Computed values

We ran HSE06 on interstitial O near the SiO2/4H-SiC interfaces on both polar faces (model 3) (2.8 Å into the amorphous SiO2 from interface 1, the Si face, (0001), of 4H-SiC against SiO2, bonded to 2 Si at charge 0, bonded to 2 Si at charge -2) (remark: one site in one model; this method missed its lab check) and found that its transition level above valence band of 4H-SiC (-1/-2) is 2.01 eV, its transition level below conduction band of 4H-SiC (-1/-2) is 1.13 eV, its transition level above valence band of amorphous SiO2 (-1/-2) is 4.61 eV and its transition level below conduction band of amorphous SiO2 (-1/-2) is 2.86 eV.
When interstitially incorporated C close to where the Al2O3 film meets the 4H-SiC(0001) substrate (2.8 Å into the amorphous Al2O3 from interface 1, the Si face, (0001), of 4H-SiC against Al2O3, bonded to 1 Al + 2 O at charge +2, bonded to 2 Al + 1 H + 1 O at charge -2) is calculated with r2SCAN (remark: one site in one model; a metastable level in HSE06; its rebonding leaves an atom further out short of a bond; the defect moves or rebonds away from this site; the same calculation in HSE06 missed its lab check), the transition level above valence band of 4H-SiC (+1/0) is 0.52 eV.